DFT results

When the (010) face of Ge5Si (Imm2) (18.1 Å layer with hydrogen surface passivation) is calculated with HSE06@PBE, the calculated minimum direct band gap is 1.420 eV.

We ran PET-OMAD-S+D3(BJ) (machine-learned potential) on an isolated sheet of SnSSe (P3m1) (1 layer thick) and found that its ΔEf is -0.34 eV atom⁻¹.

We ran GGA-PBE on the (100) face of HfZrTi2N4 (I4/mmm) (4.4 Å thick layer) and found that its vacuum work function is 1.95 eV.

We ran GGA-PBEsol on Li4Mg3Bi (Im-3m) and found that its ΔEf is -0.22 eV atom⁻¹.

We ran GGA-PBE on the (110) face of Ti (Fm-3m) (5.7 Å thick layer) and found that its density of states N(E) averaged over approximately EF ± 0.2 eV is 1.802 states/eV per atom.

When the (010) face of AsSbSTe2 (C2/m) (6.1 Å thick layer) is calculated with GGA-PBE, the E_surf is 0.28 J m⁻².

We ran GGA-PBE on half-Heusler NiMnSb and found that its density of states N(E) averaged over approximately EF ± 0.4 eV is 0.308 states/eV per atom, its spin polarisation of the electronic states near the Fermi level is 68.56 % and its largest atomic spin magnetic moment is 3.690 μB. As measured, it has an ordered moment of 3.85 μB (half-Heusler, for Mn, spin moment only, XMCD sum rules).

We ran PBEsol+D3(BJ) on an isolated sheet of Bi2Sb2S3Te3 (Cm) (thickness of 2 layers) and found that its ionization energy is 5.12 eV.